DFT results

PBEsol predicts that BNbRu [Pmma, orthorhombic] (relaxed using the r2SCAN functional, b the shortest axis and a the longest) has a ballistic conductance per area (across the (001) plane) of 0.285 ×10¹⁵ S/m², a ballistic conductance per area (across the (100) plane) of 0.370 ×10¹⁵ S/m², a ballistic conductance per area (across the (010) plane) of 0.750 ×10¹⁵ S/m², a ballistic conductance per area (across the (110) plane) of 0.731 ×10¹⁵ S/m², a ballistic conductance per area (across the (101) plane) of 0.327 ×10¹⁵ S/m² and a ballistic conductance per area (across the (011) plane) of 0.686 ×10¹⁵ S/m².